DFT results

DFT-r2SCAN run on N4 Na1 Rb1 [I41/amd, No. 141] finished: N_2p(E_F) of N in states/(eV·N atom) = 0.47
DFT-r2SCAN run on Hf4 Ti1 Zn5 [P4/mmm, No. 123] finished: occupation n_5d per Hf atom = 3.6, band center ε_5d − E_F of occupied Hf states = -1.97 eV, occupation n_3d per Ti atom = 3.2, band center ε_3d − E_F of occupied Ti states = -1.42 eV, occupation n_3d per Zn atom = 9.9, band center ε_3d − E_F of occupied Zn states = -7.42 eV
DFT-r2SCAN run on Fe2AlGe [P4/mmm] finished: free-carrier plasma frequency = 4.40 eV, √⟨v_F²⟩ = 3.47 ×10⁵ m/s, λ × ρ_0 = 10.3 ×10⁻¹⁶ Ω m², plasma frequency along the direction where it is lowest = 4.32 eV, highest plasma frequency ω_p in any direction = 4.57 eV, ρλ along the most favorable axis = 10.1 ×10⁻¹⁶ Ω m²
DFT-r2SCAN run on As4 Cu2 Hf2 Pd2 Ti1 [Pm, No. 6] finished: occupation n_3d per Cu atom = 9.6, band center ε_3d − E_F of occupied Cu states = -3.96 eV, occupation n_4s per As atom = 1.6, band center ε_4s − E_F of occupied As states = -12.24 eV, occupation n_4p per As atom = 3.9, band center ε_4p − E_F of occupied As states = -4.37 eV
r2SCAN+U run on CsPuO2(CO3) [P63/mmc] finished: C–O nearest-neighbor distance = 1.28 angstrom, Pu–O nearest-neighbor distance = 1.80 angstrom, Cs–O nearest-neighbor distance = 3.19 angstrom
r2SCAN+U+rVV10 run on Cl9 Hg1 Mn2 Rb3 [P-3m1, No. 164] finished: formation energy = -1.74 eV per atom
DFT-r2SCAN run on CaPuPd2P2 [P-3m1] finished: Fermi-level density of states g(E_F) in the presence of SOC = 0.61 per eV per atom
r2SCAN+rVV10 run on Au1 Br6 I1 Rb2 [P21/c, No. 14] finished: magnitude of e²qQ/h at the I site = 2754 MHz, maximum iodine nuclear quadrupole resonance (NQR) frequency = 826 MHz